DFT results

Crystal & Symmetry & System & Functional & Remark & Result \\
\hline
NiSi & Pnma & dissolved W, rich limits set by the pure elements or spontaneous vacancies, ignoring other compounds & optB86b-vdW on r2SCAN geometries & the same calculation in r2SCAN missed its lab check & Ni-rich equilibrium activation enthalpy of diffusion via V_Ni, with its most stable site as the zero of energy 3.91 eV; equilibrium activation energy Q for diffusion via Ni vacancies in the Si-rich limit, measured from its lowest-energy site 2.93 eV \\
cubic nickel monoaluminide (NiAl) & Pm-3m & Cu in solid solution, rich conditions defined by equilibrium with the elemental solids or by vacancy formation energies falling to zero, other intermetallic or compound phases disregarded & DFT (r2SCAN) & this method missed its lab check; this route is in doubt & Ni-rich equilibrium activation enthalpy of diffusion via V_Ni, with its most stable site as the zero of energy 4.76 eV; equilibrium activation energy Q for diffusion via Ni vacancies in the Al-rich limit, measured from its lowest-energy site 2.82 eV \\